Computed values

crystal; system; theory; remark; impurity segregation energy from substitutional solution in bulk tungsten, energetically most favourable site (negative if bound) [eV]
Sn at the Σ5 (210)[001] symmetric tilt grain boundary in bcc W; one solute atom per 0.90 nm²; RPBE; the same calculation in r2SCAN missed its lab check; -1.24